DFT results

Formula & Space group & Case & Method & Remark & Result \\
\hline
Si & - & interstitial Y atom, spin state with total moment 0 μB for defect charge +3 and 1 μB for defect charge +2 & DFT-r2SCAN & - & ΔQ in the one-dimensional configuration coordinate diagram (+3/+2) 0.76 amu^½ Å; maximum atomic displacement between charge states +3 and +2 0.04 Å \\
β-Si3N4 & P63/m & Re on Si's site, net spin 0 μB at charge -1 and 1 μB at charge -2, in a metastable form at charge -2 & DFT-HSE06 & one charge is never the lowest (negative U) & ΔQ in the one-dimensional configuration coordinate diagram (-1/-2) 3.38 amu^½ Å; maximum atomic displacement between charge states -1 and -2 0.23 Å \\
α-quartz O$_{2}$Si & No. 154 & interstitial K atom, total magnetic moment 1 μB for q = 0 and 0 μB for q = -1, metastable configuration at q = -1 & DFT-HSE06 & one charge is never the lowest (negative U) & ΔQ in the one-dimensional configuration coordinate diagram (0/-1) 3.04 amu^½ Å; maximum atomic displacement between charge states 0 and -1 0.36 Å \\
m-HfO$_{2}$ & - & interstitial H atom next to Sr replacing Hf, spin state with total moment 0 μB for defect charge +1 and 1 μB for defect charge 0 & HISS & one charge is never the lowest (negative U) & ΔQ in the one-dimensional configuration coordinate diagram (+1/0) 5.42 amu^½ Å; maximum atomic displacement between charge states +1 and 0 0.59 Å \\
4H-SiC & P63mc & F on C's site next to a vacancy of Si, on the hexagonal site of Si and the quasi-cubic site of C, net spin 1 μB at charge +2 and 2 μB at charge +1 & HISS & may be a broken-symmetry spin state & ΔQ in the one-dimensional configuration coordinate diagram (+2/+1) 0.76 amu^½ Å; maximum atomic displacement between charge states +2 and +1 0.07 Å \\